Computed values

1. Mg$_{14}$ZrNi in P$\bar{6}$m2, #187: r²SCAN average Bader charge of Mg 0.65 e, average Bader charge of Zr -5.87 e, average Bader charge of Ni -3.18 e
2. Pd$_3$Ag in Imm2, #44: r²SCAN average Bader charge of Pd -0.05 e, average Bader charge of Ag 0.16 e
3. Ba$_5$Ag$_2$In in I4/mcm, #140: r²SCAN average Bader charge of Ba 0.96 e, average Bader charge of Ag -1.29 e, average Bader charge of In -2.14 e
4. BaCu$_2$In in P6$_3$/mmc, #194: r²SCAN average Bader charge of Ba 1.20 e, average Bader charge of Cu -0.45 e, average Bader charge of In -0.31 e
5. Zn$_2$SnSb$_2$ in I4cm, #108: r2SCAN+rVV10 average Bader charge of Zn 0.29 e, average Bader charge of Sn 0.37 e, average Bader charge of Sb -0.48 e
6. ScMgPtCu in F$\bar{4}$3m, #216: r²SCAN average Bader charge of Sc 1.62 e, average Bader charge of Mg 1.58 e, average Bader charge of Pt -2.34 e, average Bader charge of Cu -0.86 e
7. AgAu$_5$Si in P4/mmm, #123: r²SCAN average Bader charge of Ag 0.27 e, average Bader charge of Au -0.26 e, average Bader charge of Si 1.02 e
8. Y3Cu3Al in C2/m: r²SCAN average Bader charge of Y 1.49 e, average Bader charge of Cu -1.67 e, average Bader charge of Al 0.54 e
9. Mg$_{15}$In in P$\bar{6}$m2, #187: r²SCAN average Bader charge of In -2.94 e
10. NbMoIrPt in Pmmm: r²SCAN average Bader charge of Nb 1.34 e, average Bader charge of Mo 0.67 e, average Bader charge of Ir -0.95 e, average Bader charge of Pt -1.07 e
11. Cs$_8$AuI$_4$Cl$_3$ in R$\bar{3}$m, #166: r2SCAN+rVV10 average Bader charge of Cs 0.82 e, average Bader charge of Au -0.78 e, average Bader charge of I -0.81 e, average Bader charge of Cl -0.86 e
12. LaRuGa$_6$ in P4/mmm, #123: r²SCAN average Bader charge of La 1.44 e, average Bader charge of Ru -0.96 e, average Bader charge of Ga -0.08 e
13. Ta5Al in Cmmm: r²SCAN average Bader charge of Ta -0.01 e, average Bader charge of Al 0.04 e
14. Zr$_{10}$CoSb$_5$ in I422, #97: r²SCAN average Bader charge of Zr 1.00 e, average Bader charge of Co -1.43 e, average Bader charge of Sb -1.71 e
15. Sc4MgPd2Zn in R-3m: r²SCAN average Bader charge of Sc 1.46 e, average Bader charge of Mg 1.14 e, average Bader charge of Pd -2.83 e, average Bader charge of Zn -1.33 e
16. MoFe$_5$Pt$_6$ in Immm, #71: r²SCAN average Bader charge of Mo 1.04 e, average Bader charge of Fe 0.72 e, average Bader charge of Pt -0.77 e
17. Ba$_8$Au$_2$S in C2/m, #12: r²SCAN average Bader charge of Ba 0.61 e, average Bader charge of Au -1.65 e, average Bader charge of S -1.59 e
18. Rb$_2$LiRhF$_6$ in R$\bar{3}$m, #166: r²SCAN average Bader charge of Rb 0.91 e, average Bader charge of Li 0.92 e, average Bader charge of Rh 1.63 e, average Bader charge of F -0.73 e
19. EuV2PoO8 in I-4m2: r²SCAN average Bader charge of Eu 1.90 e, average Bader charge of V 2.22 e, average Bader charge of Po 2.57 e, average Bader charge of O -1.11 e
20. HfTaIr2 in P4/mmm: r²SCAN average Bader charge of Hf 1.65 e, average Bader charge of Ta 1.40 e, average Bader charge of Ir -1.53 e
21. BaLa$_4$In$_5$ in P4/mmm, #123: r²SCAN average Bader charge of Ba 1.10 e, average Bader charge of La 1.20 e, average Bader charge of In -1.18 e
22. AcNi$_3$Cu$_2$ in P6/mmm, #191: r²SCAN average Bader charge of Ac 1.59 e, average Bader charge of Ni -0.36 e, average Bader charge of Cu -0.26 e
23. RbLuMgTe3 in P21/m: r2SCAN+rVV10 average Bader charge of Rb 0.81 e, average Bader charge of Lu 1.82 e, average Bader charge of Mg 1.60 e, average Bader charge of Te -1.41 e
24. Sr$_2$AgBiS$_4$ in P2/m, #10: r2SCAN+rVV10 average Bader charge of Ag 0.47 e, average Bader charge of Sr 1.51 e, average Bader charge of Bi 1.39 e, average Bader charge of S -1.22 e